First-principles data

One impact of a neutral 25 eV Xe atom on Cl-terminated Si(100)-(2×1) (one Cl per dimer atom) (θ_i = 0°, b = 1.91 Å from Si at −1.2 Å and 0.14 Å from Si at −2.5 Å relative to the top, T_slab = 0 K, at max force on the projectile) was studied in RPBE on r2SCAN geometries (remark: not checked against measurements; one trajectory, not a mean), where its potential energy U, with U = 0 for the slab at rest and the projectile infinitely far away equals 10.03 eV.